| compound | space group | system | theory | result |
|---|---|---|---|---|
| ZnIn2Te4 | I-4 | - | GGA-PBEsol | volume 32.8 Å³ per atom |
| In4AlP5 | Cm | Ru substituting for In (site 4 of 4), 1 in 12 | GGA-PBE | lattice constant a 7.150 Å; lattice constant b 4.125 Å; lattice constant c 16.93 Å; mean distance from the doped site to its 4 nearest neighbours 2.276 Å; change in volume per atom -2.083 % |
| La3Sc2InN6 | #156 | V_N^0 (site 6 of 6), 36-atom cell | GGA-PBE | largest spin moment on one atom 0.054 μB |
| B2NP | #160 | - | GGA-PBEsol | formation energy -0.35 eV per atom |
| Mo4S5Se3 | #6 | Se_S^0 (site 4 of 5), 24-atom cell, from the pure elements | PET-MAD-S 1.6+D3(BJ) (machine-learned potential) | formation energy 0.45 eV |
| TiMo3S8 | #187 | V_Mo^0 (site 1 of 2), 36-atom cell | LAK | density of states within about 0.4 eV of the Fermi level 0.328 states/eV per atom |
| L12 HfAl3 | Pm-3m | (111) surface, 21.1 Å film | GGA-PBEsol | mean distance to the nearest neighbour 2.831 Å; distance between the film's outermost nuclei 19.09 Å; shortest distance between two atoms 2.753 Å |
| Ir2SbAsS2 | #4 | (001) facet, 11.8 Å film | GGA-PBE | ionization energy 4.93 eV |